Relaxed structures from a DFT study of an O vacancy near the interface of amorphous La2O3 on amorphous SiO2

They can include metastable forms and reference structures, such as a clean host or a free molecule. Learned potentials proposed many of the starting structures, and made any amorphous part.

A periodic cell (La72O247Si70, charge +2), relaxed in HSE06:
389
Lattice="11 11 0 -11 11 0 0 0 26.0342" pbc="T T T"
O 4.513 5.76 0.046
La 4.839 10.505 0.013
Si 1.4 3.833 0.051
Si 1.259 14.64 0.085
O -5.572 8.133 0.211
O 1.022 19.148 0.16
O 0.875 8.092 0.31
O 5.514 8.151 0.273
La 1.14 11.549 0.486
La -9.705 11.748 0.462
Si -2.233 9.983 0.631
O -3.768 10.464 0.572
O 7.369 10.783 0.551
O -0.009 3.462 0.739
La -2.39 3.04 0.767
La -0.517 6.176 0.79
O -1.258 11.271 0.834
O 9.924 11.457 0.846
La -2.263 13.889 0.804
O 2.713 14.338 0.808
La -0.589 17.502 0.843
O 2.638 3.198 0.941
O 0.116 13.867 0.943
O -8.063 10.228 1.065
O 2.974 10.204 1.089
La 2.844 7.194 1.429
La 3.008 18.586 1.437
O -4.74 14.443 1.505
O 6.057 14.566 1.512
O -2.077 9.013 1.94
O -2.1 5.011 2.25
O -5.793 11.245 2.189
O -2.015 15.94 2.225
O 5.357 10.802 2.398
O -1.63 19.245 2.499
O 0.971 6.121 2.59
La 7.2 9.17 2.571
O 1.174 17.566 2.565
La -4.496 9.272 2.684
La -4.445 16.534 2.73
La -4.392 5.557 2.794
O -9.818 11.883 2.841
O 8.434 13.089 2.81
O 4.251 16.994 2.848
O 4.143 5.808 2.932
O 1.087 11.422 2.944
O -2.406 13.09 2.928
La 2.729 15.313 3.175
O -6.94 8.781 3.29
La 10.037 11.051 3.305
La 6.141 12.859 3.314
La 2.674 4.013 3.437
La 3.174 10.601 3.396
La -1.161 11.031 3.4
O 2.692 8.326 3.484
La -7.8 10.958 3.485
La -4.677 12.848 3.524
O 6.312 7.618 4.032
O 3.598 13.296 3.979
O -7.052 13.285 4.149
O -4.374 7.491 4.221
La -0.125 18.481 4.246
La -1.482 3.894 4.298
O -3.487 10.5 4.319
La -1.47 14.933 4.303
La 0.188 7.425 4.38
O -4.183 15.241 4.445
O -4.078 4.185 4.502
O 7.983 10.166 4.532
O 0.946 15.067 4.692
O 0.247 20.675 4.788
O 0.92 3.739 4.943
O -0.954 1.649 5.007
La 4.017 7.204 4.997
La -6.781 7.301 5.042
O -0.688 12.687 5.07
O -0.836 9.33 5.191
La 1.583 12.845 5.39
O 3.516 5.023 5.617
O -1.105 5.857 5.638
O 6.285 12.618 5.564
O 3.7 16.015 5.55
O -1.413 16.962 5.596
O 2.673 10.741 5.838
O -4.451 12.815 5.831
La 1.145 1.569 5.881
O 1.837 18.382 5.883
La -3.235 8.624 6.031
O -8.107 10.796 5.958
O 1.678 7.426 6.105
La 7.443 8.467 6.16
La -5.649 14.669 6.301
La 5.43 14.661 6.268
La 8.318 11.983 6.39
La -2.435 12.051 6.484
La 1.613 16.213 6.781
La 1.451 5.161 6.87
O -5.61 8.24 6.891
O 5.237 8.2 6.896
La 1.361 20.416 6.947
La 1.144 9.619 7.054
O 1.68 13.813 7.533
O -2.316 3.078 7.562
O 7.314 10.313 7.625
O -3.528 10.379 7.624
O 10.67 11.204 7.644
O -2.127 14.117 7.631
O 1.491 2.833 7.751
La -6.024 10.414 7.805
La 4.845 10.423 7.84
La -2.237 5.626 7.875
La -2.13 16.656 7.91
O -2.099 18.98 7.938
O -2.216 7.894 8.024
O -0.436 11.234 7.965
O -4.695 16.015 8.045
O -4.701 4.951 8.099
O 5.107 12.989 8.27
O -5.938 13.099 8.338
O -8.089 9.575 8.61
O 2.722 9.768 8.618
O 0.037 16.276 8.556
O -0.096 5.245 8.655
O 2.998 16.367 8.808
O 2.919 5.375 8.851
La -0.287 13.574 9.006
La 4.817 6.78 9.101
La -6.099 6.864 9.091
La -0.439 2.827 9.185
La 9.389 9.909 9.184
La -1.771 9.816 9.285
La 3.241 13.889 9.312
La 7.051 13.91 9.309
La -3.902 13.956 9.284
La -7.814 13.903 9.392
O -5.609 9.137 9.773
O 5.137 9.145 9.796
O -2.085 12.418 10.092
O 8.921 12.364 10.058
O -2.443 4.516 10.168
O -2.524 15.661 10.155
La 1.266 16.917 10.441
La 1.174 6.037 10.509
O 0.172 8.659 10.634
O 1.203 14.592 10.618
O 0.23 19.898 10.551
O 1.128 3.665 10.744
O -8.46 12.171 10.842
O 2.595 12.154 10.79
La 2.691 9.738 10.881
La -8.37 9.764 10.853
O 6.075 6.615 11.147
O 3.166 7.239 11.122
O 3.226 18.241 11.098
O -4.866 6.59 11.169
O 8.484 9.844 11.411
O -2.531 9.851 11.51
O 4.184 14.734 11.48
O -6.847 14.787 11.509
O 6.526 13.314 11.596
O -4.475 13.395 11.57
La 6.356 8.89 11.695
La -4.653 8.885 11.776
La -2.971 5.354 12.165
La -2.99 16.376 12.158
La 8.561 12.149 12.264
La -2.446 12.181 12.272
O -6.274 10.493 12.429
O 4.763 10.485 12.449
Si 5.381 14.113 12.402
Si -5.63 14.157 12.397
La 2.021 13.531 12.483
La 1.989 2.568 12.551
O -0.33 17.28 12.591
O -0.348 6.249 12.671
La -0.724 8.761 12.736
La -0.716 19.785 12.653
La 4.258 6.099 12.794
La 4.283 17.075 12.77
O 0.071 12.452 13.048
O 0.044 1.456 13.07
O -9.462 9.682 13.125
O 1.562 9.685 13.139
O 1.924 16.028 13.088
O 1.941 5.054 13.18
O -2.128 14.385 13.232
O -5.024 15.428 13.181
O 5.994 15.396 13.158
O -2.16 3.365 13.274
O -2.826 18.635 13.327
O -2.825 7.588 13.414
O 4.579 13.038 13.377
O -6.423 13.059 13.354
Si 4.723 11.433 13.725
Si -6.306 11.455 13.694
Si 0.575 5.605 13.843
Si 0.581 16.627 13.767
O -5.328 7.668 13.93
O 5.68 7.714 13.884
O 9.522 10.687 14.026
O -1.466 10.713 14.054
Si -0.384 0.771 14.487
O -7.683 11.211 14.521
Si -0.356 11.791 14.476
Si -3.884 7.73 14.644
Si 7.135 7.751 14.574
Si -8.947 10.179 14.556
Si 2.065 10.178 14.576
O 3.359 11.167 14.56
O -4.908 11.308 14.556
O 6.115 11.294 14.593
O -0.235 15.525 14.65
Si -1.53 3.482 14.745
O -0.219 4.458 14.684
Si -1.505 14.499 14.704
O 0.993 17.826 14.84
O 0.955 6.803 14.932
O -1.057 2.029 15.323
O -10.132 11.063 15.272
O 0.894 11.091 15.271
O -1.01 13.065 15.299
O 3.524 6.315 15.422
O -8.458 8.866 15.394
O 2.498 8.863 15.44
O -3.675 9.148 15.428
O 7.369 9.123 15.414
O 3.527 17.284 15.386
O -3.556 17.55 15.626
O -2.681 4.115 15.717
O -2.696 15.063 15.672
Si 2.251 18.32 15.72
O -3.597 6.581 15.756
Si 2.227 7.319 15.778
Si -4.35 10.53 15.879
Si 6.715 10.505 15.893
O -5.33 15.73 16.152
O 5.665 15.698 16.159
Si -3.736 16.116 16.308
Si -3.753 5.117 16.395
Si 4.26 5.376 16.583
Si 4.242 16.335 16.56
O -3.304 11.435 16.734
O 7.812 11.392 16.691
O -5.649 10.268 16.812
O 5.465 10.222 16.88
O 3.118 15.222 16.922
O 3.16 4.252 16.972
O 2.099 18.241 17.333
O 2.108 7.233 17.395
O 0.973 13.778 17.733
O 0.932 2.986 17.792
O 4.534 6.369 17.829
O 4.497 17.326 17.809
O -3.353 16.155 17.896
O -3.421 5.141 17.995
Si 8.278 12.146 18.037
Si -2.775 12.118 18.096
O -1.166 12.295 18.126
Si 2.372 14.472 18.149
O -1.114 1.348 18.154
Si 2.427 3.452 18.169
O 7.555 13.584 18.175
Si -5.819 9.812 18.342
O -3.46 13.575 18.333
Si 3.383 7.366 18.403
Si 5.184 9.848 18.415
Si 3.356 18.338 18.367
O -7.066 8.82 18.474
O 3.923 8.861 18.494
O -7.645 13.163 18.463
O 3.41 13.351 18.653
Si -0.268 2.568 18.806
O -4.414 9.1 18.792
Si -0.249 13.472 18.755
Si -2.81 14.97 18.836
Si -2.906 3.919 18.924
O -1.207 14.789 18.905
O -1.285 3.816 19.018
O 6.516 9.14 19.047
O 4.815 11.184 19.241
O -6.162 11.108 19.265
O 1.915 15.504 19.323
O -3.162 11.259 19.408
O 7.823 11.349 19.357
O 2.248 4.367 19.501
Si -7.266 12.194 19.691
Si 3.732 12.238 19.773
O 2.93 17.839 19.813
O 2.992 6.855 19.86
Si -3.371 9.731 19.864
Si 7.578 9.911 20.002
O -1.907 9.077 20.104
O 0.395 2.156 20.237
O 9.031 9.219 20.199
O 2.388 11.454 20.201
O 0.329 13.077 20.225
O -8.585 11.463 20.263
O -3.486 4.008 20.43
O -3.315 15.311 20.36
Si 2.47 16.46 20.497
Si 2.686 5.464 20.59
O -6.641 13.175 20.841
O 4.333 13.038 21.048
O 0.043 10.661 21.109
Si 1.077 11.886 21.055
Si -9.895 11.97 21.086
O 3.709 15.664 21.132
O 0.332 19.219 21.067
O 4.061 4.848 21.245
O 0.277 8.057 21.218
O -4.199 9.629 21.241
O 0.016 21.8 21.209
Si -0.775 9.287 21.271
Si -0.757 20.39 21.274
O 6.817 10.088 21.41
O 1.588 5.824 21.731
O 1.455 16.95 21.666
Si -6.567 14.414 21.834
Si 4.284 14.394 21.913
Si -3.374 15.084 21.913
Si -3.679 3.762 22.006
O -8.141 8.173 22.068
Si 1.355 18.52 22.111
Si 1.319 7.363 22.241
O 2.809 8.048 22.238
O -4.954 14.462 22.353
O 5.752 14.786 22.403
O 1.61 12.375 22.503
O -9.309 12.494 22.509
O 7.891 13.323 22.512
Si -4.731 10.191 22.615
O -4.614 11.804 22.632
O -2.74 13.731 22.572
O -1.548 9.376 22.681
O -1.451 20.278 22.716
O -3.101 16.356 22.808
O -3.026 4.947 22.853
O -6.29 9.879 22.896
Si 6.307 9.989 22.905
O 4.753 9.589 23.108
O -7.361 14.164 23.203
Si -7.137 8.531 23.259
Si -4.101 13.153 23.273
O 3.427 14.153 23.269
Si 3.825 8.297 23.451
O 6.382 11.426 23.641
O 0.853 18.813 23.611
O -6.058 7.401 23.652
O 0.763 7.578 23.744
O 7.191 8.906 23.72
O 4.846 7.107 23.832
O -2.607 7.246 23.774
O -3.878 9.586 23.832
Si 2.398 12.966 23.803
Si -8.493 13.087 23.772
Si -2.428 8.825 23.901
Si 7.462 12.627 23.921
Si -2.217 19.682 23.973
Si -3.008 5.758 24.246
O -1.915 18.125 24.267
Si -2.76 16.741 24.373
O -7.961 8.838 24.621
O 8.766 11.951 24.625
O 1.451 2.926 24.678
O 0.858 10.179 24.676
O -10.104 10.361 24.684
O 1.278 13.711 24.719
O 2.958 8.571 24.797
O 3.292 12.081 24.803
O -7.619 12.216 24.809
O -4.332 13.352 24.804
Si 1.35 19.858 24.8
Si 1.261 8.677 24.898
O -4.481 5.867 24.997
O 6.825 13.646 24.968
O -4.149 17.076 25.141
Si -5.743 6.913 25.192
O -2.04 5.107 25.319
Si 5.437 6.853 25.348
O -1.806 9.12 25.34
O 9.215 9.398 25.337
O -1.958 15.72 25.252
La 4.778 14.724 25.684
O 4.106 16.962 25.779
O 1.548 5.4 25.894
Si 8.807 10.874 25.887
La -6.219 14.498 25.95
O 1.012 16.185 25.942
La -6.142 10.562 25.98

A periodic cell (La72O247Si70, charge +1, net moment 1 μB), relaxed in HSE06:
389
Lattice="11 11 0 -11 11 0 0 0 26.0342" pbc="T T T"
Si 1.454 3.806 0.032
O 4.519 5.802 0.036
La 4.857 10.491 0.009
O 1.218 16.253 0.097
O -5.573 8.15 0.154
Si 1.356 14.682 0.155
O 1.027 19.139 0.177
O 0.867 8.085 0.259
O 5.61 8.146 0.251
La -9.705 11.743 0.412
O -3.8 10.539 0.5
O 7.373 10.777 0.523
La 1.148 11.587 0.485
Si -2.256 10.104 0.605
La -0.474 6.107 0.723
La -2.343 2.956 0.807
O 2.771 3.245 0.843
O 0.099 3.429 0.838
O 9.915 11.443 0.821
O -1.277 11.383 0.858
O 0.164 13.922 0.949
La -2.215 13.952 0.866
O 2.774 14.259 0.893
La -0.562 17.519 0.909
O -8.063 10.229 1.029
O 2.985 10.172 1.078
La 2.859 7.3 1.395
La 3.035 18.49 1.389
O 6.155 14.496 1.53
O -4.833 14.514 1.553
O -2.115 9.132 1.916
O -2.061 4.976 2.248
O -5.79 11.236 2.206
O -1.991 15.975 2.34
O 5.365 10.813 2.391
O 1.028 6.165 2.508
O -1.598 19.258 2.504
La 7.234 9.193 2.566
O 1.22 17.6 2.645
La -4.476 9.285 2.662
La -4.451 16.581 2.714
La -4.371 5.531 2.793
O -9.803 11.838 2.802
O 4.166 5.934 2.918
O 1.08 11.453 2.903
O 8.479 13.026 2.897
O 4.267 16.931 2.862
O -2.469 13.117 2.997
O -6.922 8.714 3.215
La 2.706 15.316 3.235
La 2.736 4.121 3.282
La 10.078 11.052 3.303
La 3.16 10.646 3.393
La -7.786 10.864 3.391
La -1.171 11.048 3.407
La 6.175 12.845 3.362
O 2.663 8.376 3.485
La -4.739 12.907 3.495
O 6.333 7.666 4.029
O 3.604 13.308 4.052
O -4.362 7.488 4.192
O -7.277 13.268 4.204
La -1.423 3.887 4.3
La 0.234 7.417 4.349
O -3.474 10.472 4.348
La -0.117 18.474 4.295
La -1.539 14.964 4.397
O -4.082 4.165 4.5
O 8.019 10.169 4.536
O -4.261 15.288 4.45
O 0.995 3.866 4.794
O 0.896 15.12 4.763
O 0.233 20.671 4.815
O -0.765 1.667 5.026
La -6.783 7.307 5.032
La 4.035 7.265 4.987
O -0.809 9.301 5.149
O -0.704 12.69 5.088
La 1.55 12.863 5.436
La 1.467 1.697 5.575
O 3.574 5.085 5.593
O -1.073 5.846 5.626
O 6.346 12.609 5.61
O 3.695 16.038 5.573
O -1.551 17.05 5.626
O 2.609 10.755 5.798
O -4.485 12.853 5.779
O -8.016 10.725 5.91
O 1.822 18.421 5.943
La -3.204 8.595 6.012
O 1.702 7.43 6.102
La 7.482 8.438 6.145
La 8.42 11.953 6.347
La 5.429 14.644 6.271
La -5.647 14.722 6.323
La -2.49 12.057 6.459
La 1.501 5.162 6.829
La 1.643 16.247 6.83
O -5.596 8.198 6.887
O 5.281 8.212 6.896
La 1.351 20.519 6.942
La 1.147 9.612 7.056
O 1.643 2.778 7.584
O -2.246 3.036 7.568
O 7.375 10.328 7.616
O -3.524 10.361 7.595
O 1.691 13.826 7.558
O -2.148 14.128 7.615
La -6.026 10.376 7.779
O 10.62 11.23 7.816
La -2.179 5.61 7.891
La 4.924 10.423 7.876
O -0.427 11.259 7.935
O -2.149 7.891 8.017
La -2.145 16.665 7.962
O -2.143 18.961 8.001
O -4.68 4.933 8.063
O -4.694 16.017 8.083
O 5.122 12.989 8.299
O -5.881 13.06 8.338
O -0.046 5.143 8.607
O -8.104 9.627 8.613
O 2.77 9.759 8.592
O 0.035 16.27 8.576
O 2.949 5.31 8.835
O 3.015 16.36 8.838
La -0.342 2.577 8.982
La -0.286 13.585 8.992
La -6.069 6.827 9.087
La 4.824 6.783 9.116
La 9.339 9.876 9.23
La -1.756 9.845 9.273
La -3.892 13.949 9.305
La 3.255 13.88 9.332
La 7.103 13.91 9.303
La -7.776 13.832 9.353
O -5.618 9.103 9.761
O 5.205 9.127 9.795
O -2.074 12.425 10.088
O 8.945 12.378 10.084
O -2.525 4.616 10.152
O -2.52 15.65 10.196
La 1.206 5.861 10.477
La 1.253 16.915 10.476
O 0.182 8.849 10.608
O 1.195 14.586 10.632
O 0.215 19.837 10.603
O 1.149 3.545 10.656
O -8.444 12.117 10.816
O 2.583 12.144 10.793
La -8.383 9.716 10.858
La 2.62 9.731 10.855
O 3.152 7.199 11.089
O 3.202 18.237 11.122
O -4.891 6.597 11.185
O 6.063 6.604 11.172
O 8.463 9.846 11.463
O -2.545 9.869 11.501
O -6.845 14.748 11.484
O 4.18 14.745 11.486
O 6.533 13.332 11.589
O -4.471 13.369 11.586
La 6.342 8.886 11.739
La -4.66 8.89 11.767
La -2.979 5.367 12.166
La -3.002 16.368 12.197
La -2.425 12.191 12.274
La 8.572 12.165 12.277
O -6.303 10.461 12.449
O 4.731 10.472 12.447
Si -5.639 14.13 12.395
Si 5.384 14.121 12.397
La 1.992 2.509 12.509
La 2.021 13.53 12.491
O -0.358 6.246 12.614
O -0.34 17.269 12.622
La -0.722 8.782 12.706
La -0.73 19.774 12.695
La 4.249 6.082 12.781
La 4.282 17.081 12.785
O 0.048 1.445 13.093
O 1.907 5.016 13.098
O -9.483 9.689 13.145
O 1.543 9.703 13.13
O 0.071 12.472 13.073
O 1.918 16.024 13.111
O -5.051 15.406 13.183
O 5.988 15.397 13.17
O -2.151 3.372 13.27
O -6.435 13.033 13.347
O -2.154 14.386 13.282
O -2.818 7.606 13.393
O 4.579 13.038 13.361
O -2.836 18.611 13.374
Si -6.327 11.431 13.708
Si 4.704 11.435 13.711
Si 0.565 5.604 13.785
Si 0.576 16.62 13.795
O -5.315 7.674 13.939
O 5.668 7.681 13.909
O -1.461 10.717 14.043
O 9.508 10.698 14.057
Si -0.391 0.775 14.513
O -7.706 11.216 14.537
O 3.334 11.198 14.546
Si -0.36 11.796 14.493
Si -3.862 7.744 14.635
Si 7.116 7.733 14.615
Si -8.966 10.181 14.575
Si 2.058 10.186 14.566
O -4.947 11.278 14.584
O 6.093 11.287 14.579
Si -1.524 3.496 14.74
O -0.226 4.49 14.67
Si -1.517 14.506 14.749
O -0.237 15.519 14.679
O 0.982 6.818 14.841
O 0.99 17.823 14.864
O -1.05 2.05 15.333
O -10.148 11.057 15.303
O 0.883 11.078 15.283
O -1.016 13.064 15.322
O 3.523 6.296 15.401
O -8.465 8.87 15.406
O 2.528 8.861 15.393
O 7.337 9.124 15.427
O -3.639 9.156 15.419
O 3.53 17.3 15.396
O -2.678 4.121 15.709
O -3.556 6.596 15.743
Si 2.235 7.319 15.725
O -2.686 15.094 15.727
O -3.576 17.561 15.697
Si 2.249 18.325 15.738
Si -4.305 10.537 15.888
Si 6.681 10.51 15.889
O -5.33 15.728 16.192
O 5.684 15.738 16.165
Si -3.73 5.139 16.39
Si -3.74 16.124 16.39
Si 4.239 5.354 16.582
O -3.22 11.5 16.613
Si 4.263 16.373 16.574
O 7.774 11.406 16.681
O 3.131 4.22 16.917
O 5.424 10.243 16.871
O -5.51 10.251 16.926
O 3.159 15.247 16.947
O 2.066 7.248 17.334
O 2.106 18.253 17.352
O 0.966 2.821 17.72
O 0.97 13.863 17.727
O 4.459 6.344 17.839
O 4.521 17.384 17.808
O -3.387 5.157 17.986
Si 8.251 12.14 18.034
Si -2.726 12.176 17.993
O -3.379 16.173 17.98
O -1.139 1.297 18.142
Si 2.385 3.466 18.142
O -1.12 12.351 18.103
O 7.56 13.593 18.18
Si 2.39 14.494 18.157
O -3.434 13.61 18.251
Si 3.315 7.368 18.378
Si 5.152 9.84 18.402
Si 3.369 18.379 18.38
O -7.084 8.873 18.484
O 3.893 8.851 18.464
Si -5.81 9.845 18.451
O -7.591 13.319 18.62
O 3.391 13.328 18.637
Si -0.253 2.511 18.751
Si -0.243 13.542 18.761
O -1.23 3.8 18.908
Si -2.85 3.928 18.892
O -1.221 14.829 18.939
Si -2.84 14.968 18.919
O 6.495 9.129 19.008
O -4.502 9.1 19.094
O -3.151 11.28 19.246
O 1.976 4.492 19.333
O -6.173 11.178 19.293
O 4.785 11.164 19.252
O 7.781 11.342 19.347
O 1.968 15.516 19.346
O 2.858 6.891 19.822
Si 3.728 12.244 19.782
Si -7.239 12.266 19.79
O 2.958 17.863 19.824
Si -3.375 9.881 19.967
Si 7.555 9.891 19.974
O 0.369 2.144 20.209
O -1.936 9.167 20.186
O 9.015 9.215 20.176
O 0.367 13.145 20.219
O -8.581 11.499 20.261
O 2.389 11.48 20.262
O -3.366 4.036 20.418
O -3.351 15.164 20.441
Si 2.491 5.477 20.496
Si 2.512 16.481 20.512
O -6.604 13.138 21.006
O 4.364 13.076 21.019
O 3.804 4.771 21.099
Si -9.908 11.972 21.069
Si 1.078 11.967 21.09
O 3.765 15.708 21.148
O 0.301 19.198 21.08
O 0.348 8.191 21.154
O 0.002 10.781 21.179
O 0.018 21.783 21.168
Si -0.751 9.366 21.295
Si -0.775 20.387 21.258
O 6.784 10.048 21.377
O -4.059 10.192 21.384
O 1.441 5.873 21.671
O 1.473 16.944 21.67
Si 4.354 14.425 21.899
Si -6.611 14.498 21.873
Si -3.59 3.804 21.991
Si -3.561 14.873 22.009
O -8.168 8.174 22.078
Si 1.333 18.508 22.12
Si 1.325 7.42 22.189
O 2.855 8.011 22.217
O -3.019 13.405 22.447
O 5.835 14.803 22.354
O -5.141 14.886 22.375
O -9.355 12.501 22.498
O 1.624 12.473 22.532
O 7.983 13.378 22.526
O -1.466 9.316 22.729
O -1.477 20.313 22.699
O -2.967 5.025 22.82
Si -4.641 10.096 22.846
O -6.215 9.737 22.93
Si 6.291 10.022 22.879
O -2.879 16.009 22.916
O 4.738 9.624 23.109
O -7.478 14.261 23.225
Si -7.139 8.444 23.273
O 3.526 14.178 23.271
Si 3.851 8.296 23.436
O -4.551 11.529 23.597
O 6.381 11.488 23.551
O 0.833 18.777 23.626
O -6.148 7.235 23.654
O 0.782 7.653 23.689
O -3.849 8.99 23.708
O 7.17 8.97 23.73
Si -8.521 13.1 23.75
O 4.901 7.136 23.816
Si 2.45 13.042 23.818
Si -2.272 8.674 23.946
Si -3.359 12.645 23.863
Si 7.502 12.634 23.894
Si -2.245 19.674 23.938
O -2.081 7.086 24.061
O -1.99 18.108 24.128
Si -2.843 5.677 24.289
Si -2.702 16.667 24.381
O -7.968 8.789 24.628
O 8.777 11.889 24.578
O 1.382 2.841 24.702
O 0.916 10.221 24.681
O -10.114 10.328 24.673
O -7.625 12.203 24.747
O 1.372 13.843 24.737
O 2.98 8.564 24.785
O 3.322 12.137 24.824
Si 1.346 19.829 24.805
Si 1.283 8.705 24.871
O -4.298 5.978 24.99
O -3.931 13.616 25.004
O 6.87 13.624 24.971
O -4.154 16.966 25.087
Si -5.654 6.882 25.183
O -1.99 4.831 25.323
Si 5.488 6.847 25.325
O -1.774 9.277 25.328
O 9.21 9.342 25.329
O -1.823 15.893 25.444
La 4.824 14.624 25.739
O 1.529 5.37 25.801
La -6.055 14.57 25.756
La -6.165 10.568 25.921
Si 8.812 10.834 25.855
O 4.297 16.864 25.856
